{"compound": "Ba20OTe19", "space_group": "P-1", "system": "(0 0 1) face", "method": "the study of adsorption in HSE06 (starting from r2SCAN+rVV10's structures)", "remark": "at this coverage", "adsorption energy of H by HSE06 [eV]": 0.04}
{"compound": "MgLi2GeSe4", "space_group": "I-42m", "system": "(0 0 1) face", "method": "r2SCAN+rVV10", "remark": "may be polar", "surface energy [J/m²]": 1.09}